Compound & Space group & Theory & Result & observed \\
\hline
Pb2TiZrO6 & Pmm2 & DFT (LDA) & density 8.236 g/cm³; mean distance to the nearest neighbour 2.016 Å; lattice constant a 3.963 Å; lattice constant b 7.862 Å; lattice constant c 4.203 Å; mean distance from the Zr site to its 6 nearest neighbours 2.067 Å & - \\
PbZnSe$_2$ & P3m1, #156 & rVV10 & density 5.825 g/cm³; mean distance to the nearest neighbour 2.614 Å; lattice constant a 4.137 Å; lattice constant c 8.279 Å; mean distance from the Se site to its first shell of neighbours 2.670 Å & - \\
marcasite-type FeSe$_2$ & Pnnm, #58 & DFT-PBEsol & density 7.402 g/cm³; mean distance to the nearest neighbour 2.334 Å; lattice constant a 4.731 Å; lattice constant b 5.703 Å; lattice constant c 3.555 Å; mean distance from the Se site to its 3 nearest neighbours 2.343 Å & density 7.134 g/cm³ (300 K), a = 4.8 Å (oP6, on the paper's own axes) \\
AgHg2N & P4/mmm & DFT-PBEsol & density 8.979 g/cm³; mean distance to the nearest neighbour 2.255 Å; lattice constant a 4.774 Å; lattice constant c 4.245 Å; mean distance from the Hg site to its 2 nearest neighbours 2.387 Å & - \\
SnCdF$_4$ & R$\bar{3}$m, #166 & DFT-PBE & density 5.543 g/cm³; mean distance to the nearest neighbour 2.399 Å; lattice constant a 4.047 Å; lattice constant c 19.46 Å; mean distance from the Sn site to its 8 nearest neighbours 2.508 Å & - \\
CeOCl & Cmme, #67 & DFT-PBE & density 5.504 g/cm³; mean distance to the nearest neighbour 2.638 Å; lattice constant a 5.747 Å; lattice constant b 5.793 Å; lattice constant c 6.944 Å; mean distance from the Ce site to its 4 nearest neighbours 2.369 Å & CeOCl (tetragonal, P4/nmm): density 5.5 g/cm³ \\
Mg$_6$Se$_5$Te & P3m1, #156 & DFT-PBE & density 3.292 g/cm³; mean distance to the nearest neighbour 2.613 Å; lattice constant a 4.315 Å; lattice constant c 20.91 Å; mean distance from the Mg site to its 4 nearest neighbours 2.635 Å & - \\
HfSeTe & P63mc & r2SCAN+D3(BJ) & density 7.609 g/cm³; mean distance to the nearest neighbour 2.750 Å; lattice constant a 3.768 Å; lattice constant c 13.67 Å; mean distance from the Hf site to its 6 nearest neighbours 2.788 Å & - \\